Simulation summary

HSE06+D3 predicts that LaTiO2N in I212121 has a calculated minimum direct band gap of 2.36 eV, a volumetric mass density of 6.55 g/cc and an E_compound − E_competing phases of -7 meV per atom.
r2SCAN predicts that hexagonal Ti₂GeN(101̄2) surface in #194 has a work function of 3.59 eV.
r2SCAN predicts that the (110) surface of FeAl6 in Cmcm (no spin) has a specific surface energy of 1.32 J m-2.
r²SCAN+rVV10 predicts that tetragonal AgInSnSe₄ in #82 has a modulus of rigidity (G) of 15 GPa and an E-modulus of 40 GPa.
r2SCAN gives rhombohedral La₂CF in #166 an avg. imaginary dielectric constant from band-to-band transitions (800–2500 nm) of 4.4, a ⟨σ_abs⟩/V over the 700–1350 nm band for a small sphere in H₂O of 19.9 μm² per μm³ and a ⟨σ_abs⟩/V over the 400–700 nm band for a small sphere in H₂O of 14.1 μm² per μm³.
r²SCAN+rVV10 gives tetragonal Li₃YIn₄ in #119 a formation enthalpy of -0.41 eV/atom.
r2SCAN predicts that cubic HfNi₁₂Zn₃ in #229 has a largest atomic magnetic moment of 0.42 Bohr magnetons, a saturation magnetisation μ_0M_s of 0.27 T, a magnitude of the spin polarization at the Fermi level of 54 % and an energetic preference for ferromagnetism over the lowest-lying alternative ordering of 24 meV per magnetic atom.
vdW-DF-cx predicts that orthorhombic AuTl₂Bi in #63 has a volumetric mass density of 12.13 g/cc, an E_compound − E_competing phases of 42 meV per atom and a density of states at the Fermi energy of 0.39 per eV per atom.
r2SCAN gives rhombohedral ordered Hf₀.₈Zr₀.₂N in #160 a bulk modulus B0 of 271 GPa.
r2SCAN gives orthorhombic MgGeN₂(120) surface in #33 a specific surface energy of 1.95 J m-2.
r2SCAN predicts that tetragonal TaAu₄ in #87 has an energy width of the hyperbolic regime of 0.00 eV, a C* (CIE L*C*h) of 3, a L* colour parameter of 75, an a* (CIE 1976 L*a*b*) of 3, a yellowness (b*) of 0.0 and a lowest principal plasma energy of 4.15 eV.
r²SCAN, for the best-conducting or the mean polarisation gives orthorhombic Y₂AuSn in #38 (remark: above a zero of ε1 at 1.31 eV that is too damped to count) a first plasmon energy Ep (best-conducting or mean polarisation) of 12.91 eV.
r²SCAN+rVV10 predicts that inverse perovskite Sr₃SbN has a LTC in the direction of easiest heat flow at 300 K from the phonon Boltzmann equation at the r2SCAN level of 2.78 W/(m·K).
r2SCAN predicts that monoclinic SnSi₂O₆ in #15 has a volumetric mass density of 3.99 g/cc, an E_compound − E_competing phases of 81 meV per atom and a cohesive energy of 5.85 eV/atom.
HSE06 predicts that monoclinic RuSb₃O₇ in #5 has a calculated minimum direct band gap of 1.01 eV.
HSE06 predicts that trigonal CaBe₂P₂ in #164 has a lattice thermal conductivity along the most conductive direction at 300 K from the Boltzmann transport equation with HSE06 of 27.84 W/(m·K).
r2SCAN predicts that cubic LuCu₄In(110) surface in #216 has a specific surface energy of 1.63 J m-2.
r2SCAN gives monoclinic Ba₃Ti₃O₈(010) surface in #12 a specific surface energy of 0.98 J m-2.
r2SCAN gives the (112) surface of AcHg6 in P4/mmm a specific surface energy of 0.47 J m-2.
r²SCAN+rVV10 with independent particles and HSE06's gap predicts that tetragonal Mg₂HgZnS₄ in #121 has a Vd of 11.7, a variation of the optical absorption onset with polarisation of 0.08 eV, an IPA optical dielectric constant of 5.00, a photovoltaic efficiency limit for an absorber thickness of 500 nm of 6.2 % and an absorption coefficient at 589 nm of 0.00 per μm.
HSE06 predicts that chalcopyrite CuAlSe₂ in #122 has a calculated minimum direct band gap of 2.33 eV. Experiment gives it a band gap of 2.7 eV.
r²SCAN+rVV10 predicts that orthorhombic Pr₃SbTe₂ in #71 has a lowest principal plasma energy of 4.25 eV, a principal plasma energy ratio ħω_p,mid/ħω_p,max of 0.93, a solar absorptance αs (flat surface) of 55 %, a T_vis (daylight, 10 nm thick film) of 60 %, a Q_LSP (−ε′/ε″) at 633 nm of 0.00 and a reflectance R at λ = 633 nm of 18 %.
r2SCAN gives rhombohedral Zn₃AlRhO₆ in #160 a lattice thermal conductivity along the a axis at 300 K from the Boltzmann transport equation with r2SCAN of 46.24 W/(m·K), a r2SCAN lattice thermal conductivity κL in the b direction at 300 K from the phonon Boltzmann equation of 46.24 W/(m·K), a lattice contribution to the c-axis thermal conductivity at 300 K from Boltzmann transport theory at the r2SCAN level of 14.11 W/(m·K), a MFP below which phonons contribute 50% of κ_lat at 300 K (r²SCAN, BTE) of 75.7 nm, an average lattice thermal conductivity κL at 300 K without isotope scattering (Boltzmann transport equation, r2SCAN) of 37.89 W/(m·K) and a relative weight of four-phonon processes in the scattering of heat-conducting phonons at 300 K (r2SCAN Boltzmann transport) of 7.2 %.
r2SCAN gives rhombohedral NaCu₃S₃ in #166 (spin-paired calculation) a volume per atom of 19.5 Å3/atom.